Sb2Se2Te (R3m), under uniaxial strain of -2.4% in the [1-100] direction | rVV10 | calculated min. direct gap: 0.304 eV
BiGaS3 (P2_1/m) | GGA-PBEsol | hole effective mass (harmonic mean over directions): 1.399 m0 | G_H: 8.83 GPa | VRH Young's modulus: 23.45 GPa | VRH Poisson's ratio: 0.328 | polycrystalline P-wave velocity: 2.662 km/s
GaGe2Sb (I-42d) | PET-OMat-S (machine-learned potential) | bulk elastic modulus: 45 GPa
BaMgAg2V2O8 (P-3), uniaxial strain ∥ [1-100]: +2.25%, transverse dimensions constant | HSE06 hybrid DFT | lowest optical phonon frequency at Γ (imaginary shown as negative): 33.57 cm⁻¹
HfZrNbN3 (P6_3mc) | LAK | near-Fermi-level density of states (DOS, window half-width ≈ 0.4 eV): 0.200 states/eV per atom
PbCd3Se3Te (Pmm2), +3% biaxial strain in the (010) plane | GGA-PBEsol | static dielectric constant κ: 12
Mg3ZnGe8 (R-3m) | vdW-DF2 | volume: 24 Å^3/atom
CaYPt2 (P4/mmm), -0.75% uniaxial strain along [001] | r2SCAN meta-GGA | lattice constant a: 3.491 Å | cell length c: 6.919 Å | density: 10.23 g cm⁻³ | ⟨d_NN⟩: 2.981 Å | shortest center-to-vertex distance in the Pt coordination polyhedron: 2.947 Å | distance from Pt to its farthest first-shell neighbor: 3.697 Å
MoW3O12 (Cm) | PET-MAD-S 1.6 (machine-learned potential) | volume: 14 Å^3/atom
HfZrAuCu (Cmm2) | r2SCAN meta-GGA | calculated band gap E_g: 0.0 eV
Ba2GaAl7 (P-4m2) | r2SCAN meta-GGA | electron-phonon resistivity at 300 K: 27 μΩ-cm
LiPd2Cu9 (P-3m1) | GGA-PBEsol | density: 9.128 g cm⁻³ | ⟨d_NN⟩: 2.555 Å | lattice constant a: 5.137 Å | cell length c: 6.303 Å | average bond length from Pd to its 12 closest atoms: 2.573 Å | average bond length from Li to its 12 closest atoms: 2.564 Å
CdHfN2 (R-3m), -0.8% equibiaxial strain in (0001) | r2SCAN+SOC | total energy per atom referenced to zero strain: 2.339 meV per atom | mean biaxial stress (tension positive): -3.739 GPa
Zr2V3Ir (R-3m) | MS-PBEl | calculated band gap E_g: 0.0 eV
Hf3TaAs (Pm-3m) | HSE06 hybrid DFT | formation enthalpy: 0.3 eV atom⁻¹
Nb3Te4 (P6_3/m) | vdW-DF-cx | calculated band gap E_g: 0.0 eV [experimental value: band gap 0 eV (Nb3Te4 type, a metal, no gap)]